First-principles data

- interstitial H near the interface of Si2N2O on Si(001), 2.7 Å into the Si from interface 1, bonded to 1 N at charge +1, bonded to 1 Si at charge -1, Fermi level at the VBM of Si, against H2 molecules: HISS (remark: one site in one model; its depth differs with its charge; not checked against measurements) formation energy (q = +1) -0.04 eV
- O vacancy holding one H in amorphous In-Si oxide (In:Si = 14:1), mean across sites, EF at CBM, reservoirs ½O2 and ½H2: hybrid DFT (HSE06) (remark: a learned potential made the glass; not checked against measurements; some of its traps are shallow in r2SCAN, and may ionise in a larger cell; at some sites another trap is over 1 eV lower) defect formation energy, q = -1 4.90 eV
- C on Si's site near the interface of SiO2 on the polar faces of 4H-SiC (model 3), 3.8 Å into the 4H-SiC from interface 2, the C face, (000-1), of 4H-SiC against SiO2, at a site bonded to 4 C, Fermi level at the VBM of 4H-SiC, against graphite and Si: DFT (r2SCAN) (remark: one site in one model; not checked against measurements) formation energy (q = 0) 3.99 eV
- CpM(cyclo[CCH2CH2CHCHCH2CH2CH]) with M = Rh on Rh(100): optB88-vdW//rev-vdW-DF2 (remark: the same calculation in rev-vdW-DF2 missed its lab check; an adsorbate's ring lies on the surface, and has nearly left its metal) E_f [reference phases: Rh(s), CH4(g), H2(g)] 10.52 eV
- SiH3SiH2 adsorbed on Si-terminated NbSi2(10-12) precovered with 6.5 Br per nm², A = 1.53 nm²: RPBE//rev-vdW-DF2 (remark: the same calculation in rev-vdW-DF2 missed its lab check on clean surfaces; the surface itself rearranges; the layer rearranges into a higher form than its reference, and a lower one may exist; an adsorbed state may be short-lived) ΔEf [SiH4(g)/H2(g) reference] 0.63 eV
- BH2 adsorbed on Mo(321) precovered with 7.2 Cl per nm², 1.11 nm² cell: r²SCAN+rVV10//rev-vdW-DF2 (remark: the same calculation in rev-vdW-DF2 missed its lab check on clean surfaces; the layer rearranges into a higher form than its reference, and a lower one may exist) ΔEf [BH3(g)/H2(g) reference] -2.48 eV, shift in adsorption energy vs. the clean surface (positive if weaker) 0.47 eV
- surface-bound Si(CH3)(OC(CH3)(CHC(CH3)(O))) on Pt(111): rev-vdW-DF2 (remark: this method missed its lab check) energy of formation from CH4(g), SiH4(g), H2O(g) and H2(g) 1.87 eV
- CH adsorbed on Ni-terminated δ-Ni2Si(100) (axes b < a < c) precovered with 13.4 Si per nm², A = 1.05 nm²: RPBE//rev-vdW-DF2 (remark: the same calculation in rev-vdW-DF2 missed its lab check on clean surfaces) ΔEf [CH4(g)/H2(g) reference] 1.07 eV, shift in adsorption energy vs. the clean surface (positive if weaker) -0.92 eV
- hydrogen interstitial near the heterointerface of an amorphous Al2O3 film on amorphous Si3N4, distance to interface 2 = 2.3 Å, in a-Si3N4, CN(N) = 1 at q = +1, CN(Al) = 1 and CN(Si) = 1 at q = -1, EF - E_VBM(a-Si3N4) = 0, μ referenced to H2 molecules: DFT (r2SCAN) (remark: one site in one model; its depth differs with its charge; not checked against measurements) formation energy (q = -1) 1.30 eV
- oxygen interstitial near the heterointerface of an amorphous HfO2 film on amorphous In2O3, 3.1 Å into the amorphous HfO2 from interface 1, bonded to 3 Hf at charge 0, bonded to 3 Hf at charge -2, Fermi level at the VBM of amorphous In2O3, against O2 molecules: HISS (remark: one site in one model; includes a wider rearrangement of the stack; the defect moves or rebonds away from this site; not converged with the cell's size; not checked against measurements) formation energy (q = 0) -0.52 eV
- Ga vacancy near the GaN(0001)/HfO2 interface, 1.6 Å into the GaN from interface 2, the N face, (000-1), of GaN against HfO2, at a site bonded to 4 N, Fermi level at the VBM of GaN, against α-Ga: hybrid DFT (HSE06) (remark: one site in one model; the defect moves or rebonds away from this site; includes a wider rearrangement of the stack; not converged with the cell's size; a hybrid's energy for a metal is a doubtful reference; not checked against measurements) formation energy (q = +4) -2.01 eV
- In-site Sn near the a-HfO2/a-In3GaZn2O8 interface, 6.3 Å into the amorphous In3GaZn2O8 from interface 2, at a site bonded to 5 O, Fermi level at the VBM of amorphous In3GaZn2O8, against grey Sn and tetragonal In: hybrid DFT (HSE06) (remark: one site in one model; a hybrid's energy for a metal is a doubtful reference; not checked against measurements) formation energy (q = +1) -2.10 eV
- SiBrCl2 on Si-terminated HfSi(210) (b < c < a setting): RPBE//rev-vdW-DF2 (remark: the same calculation in rev-vdW-DF2 missed its lab check; some starts fell apart, so it may be short-lived) energy of formation from HCl(g), SiH4(g), HBr(g) and H2(g) -3.05 eV
- CCCH2CHC(O)O adsorbed on the Ir(100) surface: RPBE//rev-vdW-DF2 (remark: the same calculation in rev-vdW-DF2 missed its lab check) E_form (ref. CH4(g), H2O(g), H2(g)) 7.56 eV
- fluorine interstitial (F_i) in a-In-Ga-Zn-O with In:Ga:Zn = 10:1:1, site where it relaxes to a fluoride ion in charge state -1, F coordinated to two In atoms at 2.04 and 2.08 Å, EF at the CBM, relative to ½F2: hybrid DFT (HSE06) (remark: a learned potential made the glass; not checked against measurements; one site in one model) defect formation energy, q = -1 -2.96 eV
- CH adsorbate on Ni2Al3(10-11), Al-terminated: optB88-vdW//rev-vdW-DF2 (remark: the same calculation in rev-vdW-DF2 missed its lab check) ΔEf [CH4(g)/H2(g) reference] 0.03 eV
- SiHI2 adsorbed on the Si-terminated (111) face of CoSi2 after preadsorption of 3.6 CO species per nm², A = 1.12 nm²: RPBE//rev-vdW-DF2 (remark: the same calculation in rev-vdW-DF2 missed its lab check on clean surfaces) E_form (ref. HI(g), SiH4(g), H2(g)) -1.14 eV
- O-site N near the a-SiO2/a-InGaZnO4 interface, 0.3 Å into the amorphous SiO2 from interface 1, at a site bonded to 1 In + 1 Si + 1 Zn, Fermi level at the VBM of amorphous InGaZnO4, against N2 molecules and O2 molecules: HISS (remark: one site in one model; includes a wider rearrangement of the stack; not converged with the cell's size; not checked against measurements) formation energy (q = +3) -1.78 eV, formation energy (q = +2) 0.92 eV, formation energy (q = -1) 7.70 eV
- Al(CH3)Br on aluminum-terminated D0₂₃-structured ZrAl3(110): RPBE//rev-vdW-DF2 (remark: the same calculation in rev-vdW-DF2 missed its lab check) formation energy referenced to solid Al and gas-phase HBr, CH4 and H2 -1.13 eV
- V_O near the orthorhombic HfO2(100)/amorphous Al2O3 interface, 0.1 Å into the amorphous Al2O3 from interface 2, at a site bonded to 2 Al + 2 Hf, Fermi level at the VBM of orthorhombic HfO2, against O2 molecules: hybrid DFT (HSE06) (remark: one site in one model; not checked against measurements) formation energy (q = +1) 1.70 eV, formation energy (q = 0) 5.78 eV, formation energy (q = -1) 11.15 eV, formation energy (q = -2) 16.62 eV
- near-interface O interstitial at Al2O3 on GaN(0001), 5.9 Å into the GaN from interface 1, the Ga face, (0001), of GaN against Al2O3, bonded to 4 Ga at charge +2, bonded to 3 Ga + 1 N at charge 0, Fermi level at the VBM of GaN, against O2 molecules: DFT (r2SCAN) (remark: one site in one model; includes a wider rearrangement of the stack; the defect moves or rebonds away from this site; not checked against measurements) formation energy (q = +2) -0.32 eV, formation energy (q = +1) 0.67 eV
- silicon vacancy near the interface of pseudomorphic silicon on Si0.75Ge0.25(001), 2.1 Å into the Si0.75Ge0.25 from interface 1, at a site bonded to 4 Si, Fermi level at the VBM of Si0.75Ge0.25, against Si: DFT (r2SCAN) (remark: one site in one model; a nearby site is lower; a lower state of another sort isn't counted; not checked against measurements) formation energy (q = +2) 4.34 eV, formation energy (q = +1) 4.13 eV, formation energy (q = 0) 4.06 eV, formation energy (q = -1) 4.37 eV
- SiH3 adsorbed on (112)-oriented, Si-terminated tetragonal MoSi2 after prior adsorption of 8.1 Cl atoms/nm², A = 1.24 nm²: RPBE//rev-vdW-DF2 (remark: the same calculation in rev-vdW-DF2 missed its lab check on clean surfaces; the surface itself rearranges; the layer rearranges into a higher form than its reference, and a lower one may exist; the layer has a lower arrangement that the search missed; may include a further rebuilding of the surface) ΔEf [SiH4(g)/H2(g) reference] 0.98 eV, shift in adsorption energy vs. the clean surface (positive if weaker) 1.49 eV
- an O vacancy holding one H in amorphous Al-Sn-Zn oxide (Al:Sn:Zn = 1:2:4), mean over sites, Fermi level at the conduction band minimum, against ½O2 and ½H2: hybrid DFT (HSE06) (remark: a learned potential made the glass; not checked against measurements) defect formation energy, q = +1 2.95 eV